Simulation summary

DD-PBE0 on HSE06 geometries run on wurtzite GaN (P63mc), interstitial F next to interstitial F, charge -1, spin 1/2, about Cs symmetry, nucleus: N with 3 Ga at 1.90 to 1.96 Å, with the most spin finished: isotropic ¹⁴N hyperfine coupling a = 29.5 MHz, axial ¹⁴N hyperfine coupling b (A∥ = a + 2b) = 39.3 MHz, quadrupole coupling eQVzz/h of ¹⁴N = 3.88 MHz, net spin on the atom (in its Voronoi cell) = 0.792 electrons
r2SCAN on HSE06 geometries run on beta-silicon nitride, N_i, charge +2, spin 1/2, about Cs symmetry, nucleus: N with 1 N at 1.17 Å and 1 Si at 1.74 Å, part of the defect and with the most spin (remark: in a test radical the isotropic part was over 25% off the all-electron value) finished: isotropic ¹⁴N hyperfine coupling a = 41.7 MHz, axial ¹⁴N hyperfine coupling b (A∥ = a + 2b) = 32.8 MHz
PBEsol on HSE06 geometries run on 2H-aluminum nitride, N_Al, charge -1, spin 1/2, about Cs symmetry, nucleus: N with 1 N at 1.45 Å and 3 Al at 1.92 to 2.06 Å, 1.45 Å from the atom with the most spin, mean of 2 alike finished: isotropic ¹⁴N hyperfine coupling a = -0.34 MHz, axial ¹⁴N hyperfine coupling b (A∥ = a + 2b) = 5.92 MHz, quadrupole coupling eQVzz/h of ¹⁴N = 4.20 MHz, net spin on the atom (in its Voronoi cell) = 0.114 electrons
PBEsol on HSE06 geometries run on HfSiO4 (I41/amd), N on O's site, charge +2, spin 1/2, about C1 symmetry, nucleus: N with 1 O at 1.41 Å, 1 Si at 1.84 Å and 1 Hf at 2.19 Å, part of the defect and with the most spin (remark: a lower, rearranged state exists) finished: isotropic ¹⁴N hyperfine coupling a = 24.3 MHz, axial ¹⁴N hyperfine coupling b (A∥ = a + 2b) = 36.5 MHz, quadrupole coupling eQVzz/h of ¹⁴N = -5.91 MHz, net spin on the atom (in its Voronoi cell) = 0.695 electrons